First-principles data

Ti8FeCo3In4 in P1
functional: DFT-r2SCAN
maximum distance from In to its first-shell neighbors: 3.155 Å

InCrO2 in C2/m, +1.5% biaxial strain in the (010) plane
functional: DFT-r2SCAN
maximum distance from In to its first-shell neighbors: 2.292 Å
strain along the (010) plane normal: -0.779 %

brownmillerite-type Sr₂In₂O₅, biaxial ε∥ = +0.8%, (100) plane
functional: DFT-r2SCAN
maximum distance from In to its first-shell neighbors: 2.256 Å
strain along the (100) plane normal: -0.818 %

monoclinic Ni₃Pd₃InSn in Pm, biaxial ε∥ = +2%, (010) plane
functional: DFT-r2SCAN
maximum distance from In to its first-shell neighbors: 2.928 Å
strain along the (010) plane normal: -1.720 %

monoclinic Pd₄AuIn in C2/m, biaxial ε∥ = -1.6%, (001) plane
functional: DFT-r2SCAN
maximum distance from In to its first-shell neighbors: 2.935 Å
strain along the (001) plane normal: 2.312 %

monoclinic AlInBi₄Se₈ in P2/m, -1% axial strain in the [100] direction
functional: DFT-r2SCAN
maximum distance from In to its first-shell neighbors: 2.832 Å
mean lateral strain ε_lat: 0.439 %

triclinic In₄ZrTe₄ in P1̄, +1% axial strain in the [001] direction
functional: DFT-PBEsol
maximum distance from In to its first-shell neighbors: 3.916 Å
mean lateral strain ε_lat: -0.221 %

Hf4Pt2In5 in P2/m, -1.5% biaxial strain in the (001) plane
functional: DFT-r2SCAN
maximum distance from In to its first-shell neighbors: 3.432 Å
strain along the (001) plane normal: 1.358 %

monoclinic La₄Zn₄Al₃In in Pm, -2.25% axial strain in the [100] direction
functional: DFT-r2SCAN
maximum distance from In to its first-shell neighbors: 3.471 Å
mean lateral strain ε_lat: 0.650 %

In3AsSb2 in Cm, +1.6% uniaxial strain along [010]
functional: DFT-PBEsol
maximum distance from In to its first-shell neighbors: 3.728 Å

InSeCl7 in P1, at 4 GPa
functional: HSE06+D3
maximum distance from In to its first-shell neighbors: 2.373 Å
volume change: -20.77 %

monoclinic Cu₂CdIn₂Se₅ in Cm, biaxial ε∥ = -1.6%, (001) plane
functional: DFT-r2SCAN
maximum distance from In to its first-shell neighbors: 2.646 Å
strain along the (001) plane normal: 1.995 %

orthorhombic In₄Te₃ in Pnnm, biaxial ε∥ = -4.5%, (100) plane
functional: DFT-r2SCAN
maximum distance from In to its first-shell neighbors: 3.393 Å
strain along the (100) plane normal: 2.958 %

monoclinic Ta₃Ir₂PdGaAlIn in Pm, +1.5% axial strain in the [001] direction
functional: DFT-r2SCAN
maximum distance from In to its first-shell neighbors: 3.037 Å
mean lateral strain ε_lat: -0.489 %

orthorhombic Ni₂In in Pnma
functional: DFT-r2SCAN
maximum distance from In to its first-shell neighbors: 3.015 Å

Au3In in Pmmn, +1.5% biaxial strain in the (001) plane
functional: DFT-r2SCAN
maximum distance from In to its first-shell neighbors: 3.058 Å
strain along the (001) plane normal: -2.236 %